P replacing Ge near the interface of GeO2 on Ge(001), 3.6 Å into the Ge from interface 1 / HISS (remark: one site in one model; the same calculation in HSE06 missed its lab check) / transition level above valence band of Ge (+1/-1) 0.80 eV
germanium vacancy (V_Ge) in the vicinity of the Ge(001)-HfO2 interface, 1.8 Å into the Ge from interface 1, the upper (001) face of Ge against HfO2, at a site bonded to 4 Ge / HSE06 (remark: one site in one model; one charge is only metastable; the defect moves or rebonds away from this site; includes a wider rearrangement of the stack; this method missed its lab check) / transition level above valence band of Ge (+4/+3) -0.04 eV / transition level below conduction band of Ge (+4/+3) 0.70 eV / transition level above valence band of amorphous HfO2 (+4/+3) 1.83 eV / transition level below conduction band of amorphous HfO2 (+4/+3) 3.72 eV